Calculated properties

[rev-vdW-DF2//r2SCAN+rVV10] amorphous SiO₂ surface bearing 4.1 OH groups per nm², ethanol adsorbed, simulation cell cross-section 1.45 nm² (remark: not checked against measurements; one patch of a glass that a learned potential made; the slab has a lower form): E_ads of the molecule (negative = bound) = -0.98 eV
[optB88-vdW//r2SCAN+rVV10] a-Si₃N₄ with 4.3 NH₂/nm² and 4.3 NH/nm², RuO4 adsorbed on a full inhibitor layer of butyltrihydroxysilane (bound by Si(nBu)(OH)3 + NH2* → SiC4H11O3* + NH3; 3.4 per nm²), simulation cell cross-section 1.16 nm² (remark: not checked against measurements; one patch of a glass that a learned potential made; the slab has a lower form): E_ads of the molecule (negative = bound) = -0.53 eV
[r2SCAN+rVV10] bare W(110) slab, (cyclopentadienyl)tris(dimethylamido)hafnium adsorbed on a full inhibitor layer of butylphosphonic acid (bound by BuPO3H2 → PC4H10O3* + ½ H2; 5.4 per nm²), simulation cell cross-section 1.48 nm² (remark: not checked against measurements): E_ads of the molecule (negative = bound) = -0.69 eV
[rev-vdW-DF2//r2SCAN+rVV10] bare Ru(0001), tricarbonyl(trimethylenemethane)ruthenium adsorbed on a full inhibitor layer of methanesulfonic acid (bound by MeSO3H → CH3SO3* + ½ H2; 5.7 per nm²), 1.57 nm² cell (remark: not checked against measurements): E_ads of the molecule (negative = bound) = -0.32 eV